- tetragonal Hf-Re-Rh compound Hf$_{2}$ReRh (P4/mmm), on the lattice of Hf2MnRh: r2SCAN theoretical E$_{g}$ 0.00 eV
- cubic Nb-Cr compound Nb$_{3}$Cr$_{5}$ (Im$\bar{3}$m): PET-OMat-S (machine-learned potential) E$_{form}$ 0.11 eV per atom
- FeAl (Pm-3m), +2% uniaxial strain along [110]: MEAM (force field) elastic strain energy 1.974 meV/atom, σ$_{uniaxial}$ (tensile > 0) 2.587 GPa
- PbCdSe2 (P3m1), at 8 GPa: TM theoretical E$_{g}$ 0.38 eV
- ZnInBiTe (R3m): PET-OMAD-S (machine-learned potential) V/N 33.0 A^3/atom
- trigonal HfS$_{3}$TeV (P3m1), +1.5% biaxial strain in the (0001) plane: r²SCAN+rVV10 DOS within ~0.2 eV of E$_{F}$ 0.391 states/eV per atom, spin polarization near E$_{F}$ 80.94 %, maximum atom-resolved spin moment 1.536 Bohr magnetons, elastic strain energy 3.917 meV/atom, mean biaxial stress (tension positive) 1.962 GPa
- cubic MgFe$_{2}$O$_{4}$ (magnesium iron oxide) (Fd$\bar{3}$m): PBEsol+DMFT (remark: not the ground state) max. long-lived d moment (PM state) 4.715 Bohr magnetons, largest unscreened (instantaneous) d-shell local moment 4.741 Bohr magnetons
- orthorhombic Ir-Co-Ni compound IrCo$_{5}$Ni (Cmcm): PBEsol DOS within ~0.4 eV of E$_{F}$ 1.268 states/eV per atom, spin polarization near E$_{F}$ -33.68 %, maximum atom-resolved spin moment 1.668 Bohr magnetons, energy difference ΔE with respect to the I4mm ordered configuration -23.95 meV/atom
- monoclinic Ge$_{4}$Mn$_{2}$SeTe$_{5}$ (C2/m): SevenNet-0 (machine-learned potential) (remark: not the ground state) E$_{form}$ -0.10 eV per atom
- rhombohedral La$_{2}$MnAlO$_{6}$ (lanthanum manganese aluminum oxide) (R$\bar{3}$): r²SCAN+rVV10 magnetization M 0.40 μ_B/atom
- orthorhombic As$_{2}$BGa$_{2}$P (Imm2): PET-OMAD-S (machine-learned potential) min. optical phonon freq. at Γ (imag. as negative) 76.18 cm-1
- monoclinic NbWS$_{5}$ (niobium tungsten sulfide) (P2$_{1}$/m): rev-vdW-DF2 E$_{form}$ -0.92 eV per atom
- tetragonal PbHg$_{4}$Te$_{5}$ (lead mercury telluride) (I$\bar{4}$m2): M05-2X (remark: doubtful) theoretical minimum direct band gap 2.429 eV
- monoclinic Sr$_{2}$Cu$_{2}$ZrSe$_{5}$ (strontium copper zirconium selenide) (C2/m), +1.5% uniaxial strain along [010]: r2SCAN theoretical minimum direct band gap 0.399 eV
- monoclinic HfWO$_{5}$ (hafnium tungsten oxide) (Cm): PBEsol (remark: doubtful) electron band mass 0.67 m0
- Ag4SiGeS6 (P1), +2% uniaxial strain along [100], other dimensions held: PBEsol+D3 theoretical minimum direct band gap 0.802 eV